Calculated properties

clean Cu(111) surface, O atom (in C5MoO5; bonded to C; one of 5 alike) of the adsorbed product of the step Mo(CO)6 → Mo(CO)5* + CO*, coverage 1.14 per nm²
functional: PBEsol ΔSCF on r2SCAN+rVV10 geometries
remark: not checked against measurements; the product may have lower forms
shift in oxygen 1s binding energy, referred to the vacuum level by adding the adsorbate-free surface's work function, from that of oxygen bonded to carbon in molybdenum hexacarbonyl vapor: -2.50 eV